Computed values

| Crystal | Symmetry | Method | Remark | Result |
|---|---|---|---|---|
| ordered Cs2NaP0.5As0.5 | P-6m2 | r²SCAN | - | electron effective mass 0.19 m_e |
| Ba2As | I4/mmm | HSE | without LO-TO splitting | highest zone-center phonon 137 cm-1 |
| ordered In0.5Al0.5Sb0.75As0.25 | P-4m2 | mTASK | - | computed smallest direct gap 1.381 eV |
| Hf4RhIn | P4/mmm | HSE | without LO-TO splitting | highest zone-center phonon 173 cm-1 |
| CsLiCdS2 | I-4m2 | HSE | - | formation energy -1.16 eV/atom |
| Sn3PbSi | R3m | SevenNet-l3i5 (machine-learned potential) | - | bulk modulus 35 GPa |
| CaZn2SiAs | I4mm | GGA-PBEsol | - | formation energy -0.36 eV/atom |
| KMgN3O6 | R3 | r²SCAN | - | lowest optical phonon at the zone centre (negative if imaginary) 85.47 cm⁻¹; mean electronic relative permittivity 2.624; long-wavelength refractive index (mean over directions) 1.620; birefringence (extraordinary less ordinary index) -0.010 |
| Cd3Zn5S5Se3 | P3m1 | GGA-PBEsol | - | volume 22.4 Å³/atom |
| CrGa2Se4 | P-3m1 | r2SCAN+rVV10 | - | formation energy -0.69 eV/atom |
| Rb2MnCl5Br | I4mm | GGA-PBEsol | - | elastic constant C44 9.10 GPa; largest spin moment on one atom 2.809 μB; Poisson's ratio (Hill average) 0.266; longitudinal speed of sound in a polycrystal 2.659 km/s; transverse speed of sound in a polycrystal 1.502 km/s; elastic Debye temperature 166.0 K |
| Na2InSbBr6 | R3 | LDA | - | formation energy -1.44 eV/atom |
| MgCu2SnSe3Te | Cm | r²SCAN | - | volume 25.4 Å³/atom |
| In6P3SbAs2 | Cm | GFN1-xTB (tight binding) | - | volume 28.0 Å³/atom |
| SnTaGe2 | Pmc21 | HSE | - | volume 22.0 Å³/atom |
| CsCP | R3m | GGA-PBEsol | - | volume 39.2 Å³/atom |